First-principles data

crystal; space group; theory; conduction-band effective mass [m_0]
CaLi2S2; #164; r2SCAN+rVV10; 0.71
gamma-caesium tin bromide; -; r2SCAN+rVV10; 0.30
CdGa2SiAs4; I-42m; DFT-r2SCAN; 0.07
AgTlSe; #129; r2SCAN+rVV10; 0.17